| formula | symmetry | method | longitudinal sound speed of a polycrystal [km/s] | shear sound speed of a polycrystal [km/s] | Debye temperature from the elastic constants [K] |
|---|---|---|---|---|---|
| BaGa2Te4 | I422 | r²SCAN+rVV10, from the elastic constants | 3.01 | 1.75 | 177 |